Calculated properties

## Ir(001)–β-gallia-structured Ga2O3(100) interface
r2SCAN+rVV10 results
remark: this method failed a lab check: a work of adhesion's change between two substrates
work of separation (WoS): 1.16 J m-2
W_adh (upper limit 2 × metal surface energy): 1.16 J m-2
angle of contact: 132 degrees

## KMgF3(110)/NdGaO3(001) interface
r2SCAN+rVV10 results
work of interfacial separation: 2.22 J m-2
shortest interatomic distance across the interface: 2.02 angstrom
interface dipole (ID): -0.450 eV

## Si(111)/GaSe(0001) [P63/mmc] interface, fit 2
r2SCAN+rVV10 results
work of interfacial separation: 0.524 J m-2
shortest interatomic distance across the interface: 2.80 angstrom
interface dipole (ID): 0.383 eV

## TaC(100)/Ta2C(01-11) interface, fit 2
r2SCAN+rVV10 results
work of interfacial separation: 3.15 J m-2
shortest interatomic distance across the interface: 2.13 angstrom
work function difference (TaC minus Ta2C): -0.899 eV